At the DFT-PBEsol level, HfTi$_{2}$PtAu$_{2}$Al$_{3}$ (No. 38) shows a ΔH$_{f}$ of -0.70 eV per atom. According to LAK, a (100)-oriented K$_{2}$AgAuS$_{2}$ surface (No. 12) (12.1 Å thick) has a calculated band gap E$_{g}$ of 2.20 eV. According to MS-B86bl, La$_\text{Ba}$ in BaCuGe$_{3}$ (No. 107) (substituted fraction x = 1/5) (remark: doubtful: it includes the strain energy of another functional's geometry) has a ΔE$_{sub}$ of -0.54 eV. According to HSE03, a (100) film of Nb4SiBi2 (about 10 Å thick (on the ordered crystal's own axes)) has an E$_{vac}$ − E$_{F}$ of 4.29 eV. At the DFT-PBEsol level, a (10$\bar{1}$0)-oriented Ba$_{2}$Pt$_{3}$Zn$_{6}$ surface (No. 189) (13.5 Å thick) shows a calculated band gap E$_{g}$ of 0.00 eV. According to r2SCAN+SOC, a (110)-oriented Y$_{3}$AlN surface (No. 63) (10.2 Å thick) has an electronic DOS in a window of about ±0.4 eV centered on the Fermi energy of 0.695 states/eV per atom. At the r2SCAN+rVV10 level, Ta$_\text{Sn}$ in strontium orthostannate (No. 138) (substituted fraction x = 1/4) shows a ΔE$_{sub}$ of -2.39 eV. According to HISS, the (10-11) surface of RuRh (P-3m1) (9.0 Å film) has an E$_{vac}$ − E$_{F}$ of 4.59 eV. According to PET-OMat-S (machine-learned potential), Y$_{2}$Au$_{2}$Pb (No. 136) has a ΔH$_{f}$ of -0.81 eV per atom. At the DFT-PBEsol level, aluminum telluride (No. 148) shows a second-order elastic constant C$_{44}$ of 18.89 GPa, a Poisson's ratio ν$_{H}$ in the Hill approximation of 0.255, a polycrystalline longitudinal elastic wave velocity v$_{l}$ of 3.629 km/s, a polycrystalline shear wave velocity of 2.082 km/s and a Debye temperature derived from elastic moduli of 230.8 K. At the DFT-PBEsol level, Ti6CN2 (P42/mnm) shows a ΔH$_{f}$ of -1.23 eV per atom. According to DFT-r2SCAN, Br$_\text{O}$ (site 1 of 3) in silica (No. 15) (2.78% Br doping) has a calculated largest gap near E$_{F}$ of 3.144 eV and a calculated E$_{gap}$ (HOMO-LUMO) of 2.184 eV. When undoped SiO2 (phase not stated) is measured, the band gap is 8.8 eV. At the r2SCAN+rVV10 level, a (11$\bar{2}$0)-oriented Rh$_{3}$Co$_{4}$ surface (No. 166) (5.2 Å thick) shows a net magnetization of 1.60 μB/atom. According to HSEsol, Sc$_{4}$PdNi$_{3}$ (No. 166) has a calculated band gap E$_{g}$ of 0.00 eV. According to DFT-PBEsol, Ag$_\text{Ru}$ (site 2 of 3) in Ru$_{5}$Ni$_{3}$ (No. 187) (20% Ag doping) has an electronic DOS in a window of about ±0.4 eV centered on the Fermi energy of 1.252 states/eV per atom. According to DFT-PBEsol, Li$_\text{Ni}$ in wolframite-type nickel molybdate (No. 13) (25% Li doping) (remark: not the ground state) has a total magnetic moment per cell of 5 Bohr magnetons and a maximum local spin moment of 1.232 Bohr magnetons. According to DFT-r2SCAN, neutral V$_\text{Au}$ (site 1 of 4) in Au$_{8}$Cu$_{4}$Bi (No. 12) (26-atom simulation cell) has an average displacement of first-nearest-neighbor atoms away from the defect site of -0.066 angstrom and a maximum host-atom displacement of 0.652 angstrom. At the DFT-PBEsol level, a (010) thin film of Ir$_{2}$MnTe$_{6}$ (around 8 Å in thickness, indices relative to the ordered structure's axes, outermost Ir exchanged for Rh) shows a net magnetization of 0.26 μB/atom. According to DFT-HSE06, B$_\text{C}$ in SnSi$_{3}$CGe$_{3}$ (No. 25) (substituted fraction x = 1/4) has an electronic DOS in a window of about ±0.4 eV centered on the Fermi energy of 0.066 states/eV per atom. At the r2SCAN+rVV10 level, a (110)-oriented chromium diarsenide surface (No. 36) (8.8 Å thick) shows a net magnetization of 0.82 μB/atom. At the PET-OMat-S (machine-learned potential) level, a (11$\bar{2}$0)-oriented Co$_{3}$Al surface (No. 187) (3.8 Å thick) shows a surface formation energy of 2.10 J m⁻². According to DFT-PBEsol, RbKMoCl$_{4}$Br$_{2}$ (No. 5) has a V/N of 27.9 Å3/atom. At the HSE12s level, Mn$_\text{Si}$ in wurtzite-stannite Cu$_{2}$HgSiS$_{4}$ (substituted fraction x = 1/4) shows a total magnetic moment per cell of 3 Bohr magnetons. At the DFT-r2SCAN level, a (100)-oriented IrPdGe$_{2}$ surface (No. 31) (7.3 Å thick) shows an electronic DOS in a window of about ±0.2 eV centered on the Fermi energy of 0.473 states/eV per atom.